{"compound": "SiSe2", "space_group": "#14", "system": "constrained to the SiS2 lattice", "observed": "unstrained SiSe2 (phase not stated): band gap 2.4 eV", "method": "M11", "computed E_gap [eV]": 6.73}
{"compound": "HfZr2Ag", "space_group": "#123", "system": "(110) in-plane biaxial strain of -2%", "method": "r2SCAN", "mean density of states in a window of roughly ±0.2 eV centred on E_F [states/eV per atom]": 0.783, "mean Fermi speed [10⁵ m/s]": 2.959, "E_strain [meV atom⁻¹]": 8.031, "average of the two in-plane principal stresses (tension taken as positive) [GPa]": -3.114}
{"compound": "SrRu2Ga2", "space_group": "#139", "method": "PBEsol", "enthalpy of formation [eV/atom]": -0.17}
{"compound": "Na2Bi2O2SSe", "space_group": "#99", "method": "SevenNet-l3i5+D3(BJ) (machine-learned potential)", "lowest ω_opt(Γ) (< 0 if imaginary) [cm⁻¹]": 35.97}
{"compound": "LaCoAs", "space_group": "#109", "method": "r2SCAN+rVV10", "enthalpy of formation [eV/atom]": -0.88}
{"compound": "Cd3Be2S3Te2", "space_group": "#119", "method": "r2SCAN", "volume per atom [Å³/atom]": 24.2}
{"compound": "Zn8S5Se2Te", "space_group": "#156", "method": "PET-OMAD-S (machine-learned potential)", "stiffness matrix element C44 [GPa]": 26.46, "ν_H": 0.304, "isotropic aggregate V_P [km s⁻¹]": 4.752, "v_t (polycrystal) [km s⁻¹]": 2.522, "Debye temperature from elastic wave velocities [K]": 304.2}
{"compound": "InAl4As4Sb", "space_group": "#119", "system": "(001) in-plane biaxial strain of +2.4%, no out-of-plane cell relaxation", "method": "r2SCAN", "m_h* (harmonic average over directions) [m_0]": 0.203, "E_strain [meV atom⁻¹]": 13.08, "average of the two in-plane principal stresses (tension taken as positive) [GPa]": 3.317}
{"compound": "Ag2AlGaS4", "space_group": "#121", "method": "LAK", "remark": "doubtful: it includes the strain energy of another functional's geometry", "enthalpy of formation [eV/atom]": -0.83}
{"compound": "CS2", "space_group": "#136", "method": "vdW-DF3-opt2", "remark": "doubtful", "m_h* (harmonic average over directions) [m_0]": 1.040}
{"compound": "Cr3Ge", "space_group": "Pm-3n", "system": "-0.5% uniaxial strain along [111]", "observed": "unstrained Cr3Ge (cubic, Pm-3n): a = 4.61 Å, density 7.28 g/cm³", "method": "r2SCAN", "lattice parameter a [angstrom]": 4.536, "theoretical density [g/cm3]": 8.137, "mean distance to the closest neighbouring atom [angstrom]": 2.334, "minimum first-shell coordination distance d_min of Ge [angstrom]": 2.532, "distance from Ge to its farthest first-shell neighbor [angstrom]": 2.539, "mean ε_trans [%]": 0.137}
{"compound": "Rh10HfGe5", "space_group": "#6", "method": "PET-OMAD-S (machine-learned potential)", "volume per atom [Å³/atom]": 14.0}
{"compound": "C", "space_group": "#227", "observed": "smallest direct gap 7.4 eV (diamond, 300 K)", "method": "GW (G0W0 from PBE)", "computed smallest valence-to-conduction band gap at the same k-point [eV]": 7.359}
{"compound": "Mg2GeSiN4", "space_group": "#82", "method": "PET-OMAD-S (machine-learned potential)", "volume per atom [Å³/atom]": 11.2}
{"compound": "NaCu2VSe4", "space_group": "#111", "method": "PBEsol", "computed E_gap [eV]": 0.72}
{"compound": "BiTe", "space_group": "Fm-3m", "system": "+1.5% biaxial strain in the (001) plane, other dimensions held", "method": "GFN1-xTB (tight binding)", "E_strain [meV atom⁻¹]": 10.34, "average of the two in-plane principal stresses (tension taken as positive) [GPa]": 3.362}
{"compound": "Ti3SeTe5", "space_group": "P3m1", "system": "+4.5% shear strain between [1-100] and [11-20]", "method": "HSE06+D3(BJ)", "computed E_gap [eV]": 0.00}
{"compound": "TaRe2S2Se4", "space_group": "#156", "method": "r2SCAN-L", "remark": "doubtful: it includes the strain energy of another functional's geometry", "enthalpy of formation [eV/atom]": -0.49}
{"compound": "Kr", "space_group": "#225", "observed": "Kr (solid, Fm-3m): electron mass 0.5 m_e (from Wannier series of methyl iodide impurity, impurity absorption spectra)", "method": "revTPSS", "electron effective mass m* [m_0]": 0.53}
{"compound": "Y2Cr2C3", "space_group": "#12", "system": "(001) in-plane biaxial strain of +1%", "method": "PET-OMat-S (machine-learned potential)", "volume per atom [Å³/atom]": 13.6}
{"compound": "Hf2PdNiSi4", "space_group": "#6", "method": "LAK", "mean density of states in a window of roughly ±0.2 eV centred on E_F [states/eV per atom]": 0.454}
{"compound": "HfGeSi2O8", "space_group": "#119", "method": "PBEsol", "volume per atom [Å³/atom]": 10.1}
{"compound": "AgAs2BiSe6", "system": "sheet, on the lattice of AgP2BiSe6", "method": "revTPSS", "m_h* (harmonic average over directions) [m_0]": 0.291}
{"compound": "CsSbF4", "space_group": "C2", "system": "on the lattice of CsAsF4", "method": "SCAN", "computed E_gap [eV]": 4.72}
{"compound": "InGa2Se4", "space_group": "#111", "method": "PET-OMat-S (machine-learned potential)", "stiffness matrix element C11 [GPa]": 36.71, "stiffness matrix element C12 [GPa]": 37.53, "stiffness matrix element C13 [GPa]": 22.07, "stiffness matrix element C33 [GPa]": 37.79, "stiffness matrix element C44 [GPa]": -25.48}
{"compound": "Sr2CrNbO6", "space_group": "C2/m", "system": "no spin", "method": "PBEsol", "energy referenced to the state obtained from a ferromagnetic (FM) initial guess [meV per Cr atom]": 844.4}
{"compound": "ErZrBi", "space_group": "#129", "method": "r2SCAN+SOC", "maximum site-projected spin moment [μB]": 2.529, "largest magnitude of the atomic orbital moment μ_L [μB]": 1.964}
{"compound": "U2Mn", "space_group": "P6/mmm", "method": "PET-OMat-S (machine-learned potential)", "Voigt–Reuss–Hill shear modulus [GPa]": 65.92, "VRH-averaged elastic modulus E [GPa]": 177.1, "stiffness matrix element C11 [GPa]": 300.9, "stiffness matrix element C12 [GPa]": 225.4, "stiffness matrix element C13 [GPa]": 96.53, "stiffness matrix element C33 [GPa]": 286.0}
{"compound": "RbBrF2", "space_group": "#166", "method": "HSE06", "computed E_gap [eV]": 4.46}
{"compound": "HfSnMgN", "space_group": "Cmcm", "method": "HISS", "computed E_gap [eV]": 0.00}
{"compound": "C14H18Ag2Cl4N2", "space_group": "C2/m", "system": "+3% biaxial strain in the (001) plane, other dimensions held", "method": "HISS", "computed E_gap [eV]": 1.90}
{"compound": "TiCo8", "space_group": "#139", "system": "uniaxial ε_[001] = -2.4%, ε_⊥ = 0", "method": "PBEsol", "mean density of states in a window of roughly ±0.2 eV centred on E_F [states/eV per atom]": 1.131, "spin polarisation near the Fermi level [%]": -58.37, "maximum site-projected spin moment [μB]": 1.346, "longitudinal stress in uniaxial tension (+) or compression (−) [GPa]": -7.787}